| crystal | system | functional | remark | transition-state energy (relative to the separated reactants) [eV] | activation barrier (from the adsorbed state) [eV] |
|---|---|---|---|---|---|
| a-SiO2 slab with 4.1 surface OH per nm² | reaction [C4H12NSi]* + Mo(cht)(CO)3 → [C4H12NSi]Mo(cht)(CO)2* + CO (Mo(cht)(CO)3 = tricarbonyl(cycloheptatriene)molybdenum) at a full inhibitor layer of bis(dimethylamino)dimethylsilane (bound by SiMe2(NMe2)2 + H* → SiC4H12N* + C2H7N; 2.1 per nm²), less one molecule per cell,, in-plane cell area 1.45 nm² | ωB97M-V//r²SCAN+rVV10 | not checked against measurements; a lower path may exist; from a constrained structure, not a true saddle; one patch of a glass that a learned potential made; the constraint may raise the top; the reference layer relaxed to a lower form; the slab has a lower form | 0.99 | 1.88 |